Crystal	Space group	Case	Method	WF [eV]
BaCoRhGe2(101) surface	#119	top layer Ge, then Co	DFT (r2SCAN)	4.17
YMn6Ge6(10-11) surface	#191	top layer a half layer of Y, then Ge	DFT (r2SCAN)	3.74
Cr3AlB4(001) surface	#47	top layer Cr, then B	DFT (r2SCAN)	4.30
UPdGa(10-10) surface	#189	top layer a half layer of UPdGa, then Ga	DFT (r2SCAN)	3.23